Calculated properties

Task: estimate the r2SCAN+U result for SrV4O9 [P4/n].
Answer: shear modulus 40 GPa and Young's modulus 96 GPa